DFT results

CrNbI6 in Cm | r2SCAN+U+rVV10 | chromium 3d occupation number per atom: 4.7 | occupied Cr 3d band center relative to the valence band maximum: -2.75 eV | niobium 4d occupation number per atom: 4.0 | occupied Nb 4d band center relative to the valence band maximum: -2.71 eV | iodine 5p occupation number per atom: 5.2 | occupied I 5p band center relative to the valence band maximum: -2.79 eV
Sc2MgGa2 in P4/mbm | r2SCAN | scandium 3d occupation number per atom: 1.9 | Sc 3d-band center vs. EF (occupied states): -1.36 eV | gallium 4s occupation number per atom: 1.3 | Ga 4s-band center vs. EF (occupied states): -6.44 eV | gallium 4p occupation number per atom: 2.8 | Ga 4p-band center vs. EF (occupied states): -2.15 eV
TbNi4Cd in F-43m | r2SCAN | terbium 5d occupation number per atom: 2.8 | Tb 5d-band center vs. EF (occupied states): -2.65 eV | nickel 3d occupation number per atom: 8.9 | Ni 3d-band center vs. EF (occupied states): -1.71 eV | cadmium 4d occupation number per atom: 9.9 | Cd 4d-band center vs. EF (occupied states): -9.13 eV
LaAu4In5 in C2/m | r2SCAN | indium 5s occupation number per atom: 1.3 | In 5s-band center vs. EF (occupied states): -5.42 eV | indium 5p occupation number per atom: 2.0 | In 5p-band center vs. EF (occupied states): -3.15 eV
ScInSnI6 in P312 | r2SCAN+rVV10 | tin 5p occupation number per atom: 1.7 | iodine 5p occupation number per atom: 5.3 | occupied I 5p band center relative to the valence band maximum: -2.35 eV
Y2Mg2In in R-3m | r2SCAN | yttrium 4d occupation number per atom: 2.2 | Y 4d-band center vs. EF (occupied states): -1.18 eV | indium 5s occupation number per atom: 1.3 | In 5s-band center vs. EF (occupied states): -5.50 eV | indium 5p occupation number per atom: 2.9 | In 5p-band center vs. EF (occupied states): -1.72 eV
C6H38B2MgN18 in R-3 | r2SCAN+rVV10 | hydrogen 1s occupation number per atom: 0.6 | occupied H 1s band center relative to the valence band maximum: -5.64 eV
C14H11F6N2OP in P-1 | r2SCAN+rVV10 | carbon 2p occupation number per atom: 2.7 | occupied C 2p band center relative to the valence band maximum: -4.97 eV | hydrogen 1s occupation number per atom: 0.6 | occupied H 1s band center relative to the valence band maximum: -6.04 eV | phosphorus 3p occupation number per atom: 0.8 | occupied P 3p band center relative to the valence band maximum: -8.12 eV
SrMn3Br8 in R-3m | r2SCAN+U+rVV10 | manganese 3d occupation number per atom: 5.2 | occupied Mn 3d band center relative to the valence band maximum: -3.17 eV | bromine 4p occupation number per atom: 5.6 | occupied Br 4p band center relative to the valence band maximum: -1.85 eV
CrRuZn in I4mm | r2SCAN | chromium 3d occupation number per atom: 5.1 | Cr 3d-band center vs. EF (occupied states): -2.36 eV | ruthenium 4d occupation number per atom: 7.6 | Ru 4d-band center vs. EF (occupied states): -2.76 eV | zinc 3d occupation number per atom: 9.9 | Zn 3d-band center vs. EF (occupied states): -7.46 eV
Rb2AcF6 in Immm | r2SCAN | rubidium 4p occupation number per atom: 6.0 | Rb 4p-band center vs. EF (occupied states): -6.48 eV | actinium 6d occupation number per atom: 0.9 | Ac 6d-band center vs. EF (occupied states): -1.64 eV | actinium 5f occupation number per atom: 0.4 | Ac 5f-band center vs. EF (occupied states): -1.08 eV
double perovskite Ca2NiWO6 | r2SCAN+U | nickel 3d occupation number per atom: 8.2 | occupied Ni 3d band center relative to the valence band maximum: -2.40 eV | tungsten 5d occupation number per atom: 3.0 | occupied W 5d band center relative to the valence band maximum: -4.44 eV | oxygen 2p occupation number per atom: 5.1 | occupied O 2p band center relative to the valence band maximum: -2.46 eV